Simulation summary

r²SCAN+rVV10 run on Cd2P2Se6 (space group R-3) finished: lowest zone-center optical phonon frequency = 29 cm⁻¹, wavenumber of the highest vibrational mode at the Brillouin zone center with TO–LO splitting = 461 cm⁻¹
r2SCAN meta-GGA run on RbF₂ (space group I4/mmm, #139) finished: net magnetic moment μ = 0.0 Bohr magnetons per atom
r²SCAN+rVV10 run on AgSbS2 (space group Fd-3m) finished: conduction-band density of states effective mass = 0.96 m_e, electron effective mass in the lightest direction = 0.24 m_e, maximum directional electron effective mass = 0.24 m_e, vertical energy gap from the conduction band edge to the next band up = 0.33 eV, hole DOS mass = 2.40 m_e, hole effective mass in the lightest direction = 0.39 m_e
r2SCAN meta-GGA run on Mg2Zr (space group I4/mmm) finished: mass density = 3.47 g/cc
r2SCAN meta-GGA run on Ba(SCN)2 (space group Pmn21) (remark: without LO-TO splitting) finished: maximum zone-center phonon frequency (no LO-TO splitting) = 2144 cm⁻¹
r²SCAN+rVV10 run on BaHg₂Bi₂ (space group P-3m1, #164) finished: ΔEf = -0.4 eV/atom
at 0 K, r²SCAN run on NaNbSi₂O₇·3H₂O (space group P1, #1) finished: max. clamped EO coefficient rij = 25.85 pm/V, best-direction ratio of clamped n³r to the dielectric constant along the field = 11.31 pm/V, largest n³r at constant strain = 149.9 pm/V
r2SCAN meta-GGA run on Hf₂Ta₃Se₂ (space group I4/mmm, #139) finished: Fermi velocity (RMS average) = 4.15 10⁵ m/s, r2SCAN mean in-plane plasma frequency ωp,∥ = 4.54 eV
r²SCAN+rVV10 run on NaAgAs₂Te₄ (space group C2/m, #12) finished: cell volume per atom = 27 Å^3/atom
r2SCAN meta-GGA run on AgBiO₂ (space group P2₁/m, #11) finished: mass density = 8.09 g/cc, E_hull (compound itself excluded from the hull) = 13 meV/atom, E_coh = 3.56 eV/atom
r2SCAN meta-GGA run on HfSb (space group P213) finished: integrated solar absorptance A_sol of an optically flat surface = 50 %, plasmonic FOM (−Re ε/Im ε) at 633 nm = 0.00, reflectance at 633 nm = 48 %, visible light transmittance of a film 10 nm thick = 25 %, polarised reflectance contrast ΔR at 633 nm = 0 points, intermediate-to-maximum principal plasma frequency ratio = 1
G0W0@r²SCAN run on AgSnBSe4 (space group I-4) finished: minimum over k of Ec(k) − Ev(k) in r2SCAN-based G0W0 = 2.22 eV, energy of the minimum direct gap above Eg in r²SCAN-based G₀W₀ = 0.07 eV